With transition-state theory on HSE06-D3(BJ)//r2SCAN+rVV10, we obtain for the reaction Zn-O-H* + AlMe3 → Zn-O-AlMe2* + CH4 (next cycle's ligand exchange; following O-H* + ZnMe2 → O-ZnMe* + CH4 and then O-ZnMe* + H2O → O-Zn(OH)* + CH4; the grafted Zn is bonded to one O and one OH of the surface) on (101) face of α-cristobalite (SiO2) bearing 4.9 single silanols (≡Si–OH) per square nanometre (1.63 nm² surface cell) (remark: r2SCAN+rVV10 missed its lab check on barriers) a base-10 logarithm of the forward reaction rate constant (s⁻¹) from the adsorbed complex at 100 °C of -0.4, a base-10 logarithm of the forward reaction rate constant (s⁻¹) from the adsorbed complex at 200 °C of 2.6, a base-10 logarithm of the forward reaction rate constant (s⁻¹) from the adsorbed complex at 300 °C of 4.5 and a base-10 logarithm of the forward reaction rate constant (s⁻¹) from the adsorbed complex at 400 °C of 5.9. With transition-state theory on HSE06-D3(BJ)//r2SCAN+rVV10, we obtain for the reaction N-H* + Ti(OMe)4 → N-Ti(OMe)3* + MeOH (first ligand exchange) on β-Si3N4(0001) surface with 6.0 NH2/nm² and 6.0 NH/nm² (1.50 nm² surface cell) (remark: r2SCAN+rVV10 missed its lab check on barriers; the products lie above the transition state) a base-10 logarithm of the forward reaction rate constant (s⁻¹) from the adsorbed complex at 100 °C of 6.0, a base-10 logarithm of the forward reaction rate constant (s⁻¹) from the adsorbed complex at 200 °C of 7.5, a base-10 logarithm of the forward reaction rate constant (s⁻¹) from the adsorbed complex at 300 °C of 8.6 and a base-10 logarithm of the forward reaction rate constant (s⁻¹) from the adsorbed complex at 400 °C of 9.3. With transition-state theory on rev-vdW-DF2//r2SCAN+rVV10, we obtain for the etch step (*Si)(*SiH)2SiF + HF(g) + H2O(g) → (*Si)(*SiH)SiF2 + *SiH2 + H2O(g) (HF breaking the Si-Si chain bond, with H2O as the proton's relay) on H-terminated Si(110) (one H per surface Si atom) (1.25 nm² supercell) (remark: r2SCAN+rVV10 missed its lab check on barriers; a lower path may exist) a log10 k (k in s⁻¹, reaction from the adsorbed state, 25 °C) of -16.2, a log10 k (k in s⁻¹, reaction from the adsorbed state, 250 °C) of -4.5 and a log10 k (k in s⁻¹, reaction from the adsorbed state, 600 °C) of 1.7.